First-principles data

We ran DFT (LDA) on rutile TiO2 with 1 Hf for Ti in 8 formula units ((001) film at -2% biaxial strain, space group C2/m) (remark: not checked against measurements) and found that its E(strained) − E(stress-free) is 30.5 meV per formula unit and its average in-plane normal stress (positive in tension) is -8.2 GPa.
We ran CCSD(T)//ωB97X-D3(BJ) on gaseous ClF3 (name: chlorine trifluoride) (remark: not checked against measurements) and found that its vertical ionisation energy (VIE) is 12.82 eV, its adiabatic IE is 12.50 eV, its vertical first electron affinity is 1.08 eV, its adiabatic electron affinity (EA_a) is 3.39 eV and its negative-ion vertical detachment energy is 5.28 eV.
We ran PBE0-D3(BJ)//ωB97X-D3(BJ) on the gas-phase dissociative electron attachment e⁻ + SMe → H2CS⁻ + H (parent molecule: methanethiyl radical) (remark: not checked against measurements) and found that its reaction threshold energy from thermochemistry at 0 K is 1.67 eV.
We ran r2SCAN ΔSCF on the point defect Bi_Hf in monoclinic HfO2 (charge -1, atom: Bi with 7 O at 2.17 to 2.49 Å, part of the defect) (remark: such values missed their lab check, which had only other elements; the frozen core may make Bi's shifts too large) and found that its initial-state contribution to the Bi 4f core-level shift relative to substitutional Bi on the Hf site in charge state +1 is -1.80 eV.